| Crystal | Case | Method | Remark | Initial-state O 1s binding-energy shift (relative to its element's mean in the defect-free film) [eV] | Initial-state O 1s binding-energy shift (relative to the same atom without the defect) [eV] |
|---|---|---|---|---|---|
| low-density non-crystalline InGaZnO4 (mass density 5.24 g/cm³) | O atom (bonded to 1 In, 2 Ga and 1 Zn; 3.48 Å from the defect) at interstitial H (charge +1; as a hydroxyl; nearest metals Ga at 2.4 Å, Zn at 2.5 Å, In at 2.9 Å, Zn at 2.9 Å and Zn at 3.0 Å) | r2SCAN | not checked against measurements; a learned potential made the glass; includes a lasting rearrangement of the glass; without the cell's charged background, about 0.2 eV higher per unit of positive charge; with the core hole its sign may differ | 0.71 | 0.09 |